Calculations on CoMo (P4/mmm, no. 123) (lattice parameters set to MoIr values) with HSE06 yield a mean density of states in a window of roughly ±0.2 eV centred on EF of 0.478 states/eV per atom, a spin polarisation in the vicinity of the Fermi level of 12.30 % and a maximum local spin moment of 2.038 Bohr magnetons.

With r²SCAN, we obtain for IrRu2V3 (C2/m, no. 12) a mean density of states in a window of roughly ±0.2 eV centred on EF of 1.275 states/eV per atom.

Calculations on AuGeYZn2 (I4mm, no. 107) with HISS yield a mean density of states in a window of roughly ±0.2 eV centred on EF of 0.191 states/eV per atom.

With optPBE-vdW, we obtain for Ba2CuNi (R3m, no. 160) (lattice parameters set to Ba2PtCu values) a mean density of states in a window of roughly ±0.2 eV centred on EF of 0.936 states/eV per atom and an avg. Fermi velocity vF of 3.003 10⁵ m/s.